Calculated properties

MoReIr<sub>2</sub> (space group #63) by r2SCAN -> net moment 0.00 μB/atom
Ca<sub>2</sub>ZnAlO<sub>3</sub>(PO<sub>4</sub>) (space group #4) by r2SCAN -> net moment 0.00 μB/atom